formula	symmetry	theory	volume-normalized absorption cross section of a small nanosphere in water (400–700 nm) [μm²/μm³]	volume-normalized absorption cross section of a small nanosphere in water (700–1350 nm) [μm²/μm³]
Y6MgIn5	Cmmm	r2SCAN meta-GGA	15	3.4